When the Mg-Ag compound MgAg2 (space group P6_3/mmc) is calculated with PET-OMat-S (machine-learned potential), the total-energy difference E − E_Fd-3m is -4.21 meV per atom.
When HfTiZr2S8 (space group C222) (+3% biaxial strain in the (100) plane) is calculated with DFT (PBE), the a-axis length is 6.910 Å, the unit cell dimension b is 11.44 Å, the lattice parameter c is 7.306 Å, the crystal density is 3.826 g/cm3, the nearest-neighbor distance averaged over all atoms is 2.487 Å and the minimum first-shell distance around Hf is 2.519 Å.
We ran DFT (PBEsol) on Li3As (space group P63/mmc) and found that its crystal density is 2.533 g/cm3, its nearest-neighbor distance averaged over all atoms is 2.527 Å, its a-axis length is 4.330 Å, its lattice parameter c is 7.731 Å and its mean bond length between the As site and its 11 nearest neighbours is 2.684 Å. As measured, Li3As (P63/mmc) has a density of 2.42 g/cm³ (hexagonal, calculated from crystal structure) and a = 4.39, c = 7.81 Å (Na3As type).
When a two-dimensional crystal of PbSnO2 (lead tin oxide) (+1% in-plane biaxial strain) is calculated with LAK (remark: doubtful), the electron affinity is 3.31 eV.
We ran CHGNet 0.3.0 (machine-learned potential) on Ta2GeTe (space group Imm2) (biaxially strained by +1.5% in the (010) plane) (remark: doubtful: it relaxed to a cell whose proportions differ from the given one's by over 8%) and found that its E_strained − E_unstrained is 3.391 meV per atom and its direction-averaged in-plane stress σip (positive for tension) is 1.578 GPa.
We ran DFT-LDA on PtSb (platinum antimonide) (space group P6_3/mmc) (at 7.5 gigapascals) (remark: doubtful) and found that its lattice parameter c is 5.374 Å. As measured, PtSb (NiAs type, P63/mmc) at ambient pressure has a = 4.13, c = 5.482 Å.
We ran PBE+D3(BJ) on PTaBr8 (space group P2/m) (remark: doubtful: the gap is so narrow that the bands may be inverted) and found that its electron band mass is 0.43 m_0.
When ScB5N6 (space group R32) is calculated with PBE+D3(BJ), the a-axis length is 4.624 Å, the lattice parameter c is 18.47 Å, the crystal density is 2.667 g/cm3 and the nearest-neighbor distance averaged over all atoms is 1.508 Å.
We ran PBEsol+U on ilmenite-type SnMnO3 (space group R-3) (at 2.5 gigapascals) and found that its highest spin magnetic moment among all atomic sites is 4.585 μ_B.
When KBiNb2O6 (potassium bismuth niobium oxide) (space group P4/mmm) is calculated with DFT (PBE), the mean density of states in a window of roughly ±0.2 eV centred on EF is 0.431 states/eV per atom.
When Ba2FeTaO6 (barium iron tantalum oxide) (space group P4/mmm) (shear strain of +4.5% between the [001] and [110] directions) is calculated with DFT-LDA, the calculated energy gap is 0.00 eV.
When LiBPbO4 (space group I-4) is calculated with SevenNet-0 (machine-learned potential), the mean atomic volume is 12.3 Å3/atom.